PBE predicts that the (111) surface of L12 NbZn3 in Pm-3m (6.8 Å film) has a workfunction of 4.1 eV.
WC predicts that a (100) film of VO2 (about 11 Å thick, with Se for the outermost O) has a workfunction of 5.3 eV.
WC predicts that a (100) film of NbMo (about 8 Å thick, with Ta for the outermost Mo) has a workfunction of 3.2 eV.
r2SCAN+SOC gives an atomically thin sheet of AgCdSb₃ in #107 (2 layers) (remark: doubtful) a workfunction of 4.9 eV.
PBEsol predicts that a (001) slab of nickel(II) sulfide (about 14 Å thick, with Se for the outermost S) has a workfunction of 4.7 eV.
PBE gives the (010) surface of W2Mo in Cmmm (9.5 Å film) a workfunction of 4.0 eV.
r2SCAN+rVV10 gives the (110) surface of HfCoSi in #216 (4.1 Å film) a workfunction of 3.6 eV.
When NbSi2 (P6222) is measured, the work function is 4.2 eV. revPBE predicts that the (0001) surface of C40 niobium disilicide (13.1 Å film) has a workfunction of 3.9 eV.
r2SCAN gives the (110) surface of LiCrRu2 in Fm-3m (4.1 Å film) (remark: doubtful) a workfunction of 4.2 eV.
PBE gives the (11-20) surface of nickeline (NiAs) in P63/mmc (3.6 Å film) a workfunction of 4.6 eV.
rev-vdW-DF2 gives an atomically thin sheet of GeSb₂Se₂Te₂ in #160 (2 layers) (remark: doubtful) a workfunction of 6.0 eV.
When the (001) surface of Ni (Fm-3m) is measured, the work function is 5.22 eV ((001) face). PBE predicts that the (001) surface of Ni in Fm-3m (8.8 Å film) has a workfunction of 4.9 eV.